Calculated properties

CrTiGeO6 [P42nm] by HSE06 → calculated energy gap 1.90 eV